Computed values

Calculations on In2Al2PAs3 (P-4m2) (on the lattice of In2Al2PSb3) with DFT-HSE06 yield a calculated smallest valence-to-conduction band gap at the same k-point of 0.510 eV.

With DFT-HSE06, we obtain for GaNb2Hf2 (#139) a N(E) within ~0.2 eV of E_F of 0.747 states/eV per atom.

With B1WC, we obtain for Ba2Tl2O5 (Ima2) a calculated E_g of 0.00 eV.

Calculations on Fe3Cu4Ga (P4/mmm) with DFT-PBEsol yield a bulk elastic modulus of 170 GPa.

Calculations on GaZr2P (#63) with rev-vdW-DF2 yield a N(E) within ~0.2 eV of E_F of 0.426 states/eV per atom.

Calculations on B2AsP (#115) with DFT (LDA) yield a calculated E_g of 0.93 eV.

With MACE-MPA-0 (machine-learned potential), we obtain for MoNbTiSi6 (#3) (remark: without LO-TO splitting) a highest optical phonon frequency at Γ of 409 cm⁻¹.

Calculations on Zr2CrMn2Fe (C2/m) with DFT-PBEsol (remark: doubtful) yield a lowest ω_opt(Γ) (< 0 if imaginary) of 156.6 cm⁻¹.

Calculations on Zn3Pd2Zr (#99) with DFT-r2SCAN yield a N(E) within ~0.2 eV of E_F of 0.572 states/eV per atom.

With DFT-HSE06, we obtain for AuVO3 (R-3) a calculated E_g of 1.56 eV.

Calculations on RuHf2N3 (#71) with DFT-r2SCAN yield a lowest ω_opt(Γ) (< 0 if imaginary) of -74.36 cm⁻¹.

With HSE12s, we obtain for Cu5Al (P-62m) a calculated E_g of 0.00 eV.

With DFT-PBEsol, we obtain for Pt2CuAu (I4/mmm) (on the lattice of Pt2CuZn) a phonon-limited in-plane resistivity ρ_ab at room temperature of 9.279 uOhm cm, a phonon-induced electrical resistivity in the c direction at room temperature of 7.201 uOhm cm, an e-ph coupling constant of 0.283 and an electron mean free path at room temperature of 11.28 nm.

With PET-OMat-S (machine-learned potential), we obtain for Ga2In2PSbAs2 (#6) (remark: without LO-TO splitting) a highest optical phonon frequency at Γ of 295 cm⁻¹.

With PET-MAD-S 1.6 (machine-learned potential), we obtain for SnSrTl2Te4 (#121) (remark: without LO-TO splitting) a highest optical phonon frequency at Γ of 176 cm⁻¹.

With MACE-MPA-0 (machine-learned potential), we obtain for Pd2GeSi (#26) a V/N of 15.5 A^3/atom.